Within SevenNet-l3i5 (machine-learned potential), Ti4ZrCu (space group P4/mmm) (remark: doubtful: it relaxed to a cell whose proportions differ from the given one's by over 8%) is found to have a polycrystalline shear modulus in the Voigt-Reuss-Hill approximation of 16.23 GPa, a VRH Young's modulus of 46.39 GPa, an elastic stiffness c11 of 128.4 GPa, an elastic stiffness c12 of 96.96 GPa, an elastic stiffness c13 of 106.1 GPa and an elastic stiffness c33 of 109.1 GPa.
Within PET-OMat-S (machine-learned potential), NiSn₂ (space group Fm3̄m, No. 225) is found to have a polycrystalline shear modulus in the Voigt-Reuss-Hill approximation of 21.45 GPa, a VRH Young's modulus of 58.34 GPa, an elastic stiffness c11 of 117.7 GPa, an elastic stiffness c12 of 45.36 GPa, an elastic stiffness c44 of 14.91 GPa and a polycrystalline Poisson's ratio ν (Hill average) of 0.360.
Within PET-OMAD-S (machine-learned potential), C₃CaCd₂N₆ (space group C2/m, No. 12) is found to have a polycrystalline shear modulus in the Voigt-Reuss-Hill approximation of 19.80 GPa, a VRH Young's modulus of 55.11 GPa, a highest Gamma-point phonon wavenumber of the calculated cell of 2040 cm-1, a ΔH_mix relative to CdCN₂ (R3̄m) and CaCN₂ (R3̄m) of -0.256 meV per atom, a polycrystalline Poisson's ratio ν (Hill average) of 0.391 and a longitudinal wave velocity of the polycrystalline aggregate of 5.282 km s⁻¹.
Within PBEsol, Al₃GaInSb₅ (space group R3m, No. 160) is found to have a polycrystalline shear modulus in the Voigt-Reuss-Hill approximation of 27.45 GPa, a VRH Young's modulus of 69.76 GPa, an elastic stiffness c11 of 91.52 GPa, an elastic stiffness c12 of 32.08 GPa, an elastic stiffness c13 of 27.58 GPa and an elastic stiffness c33 of 99.00 GPa.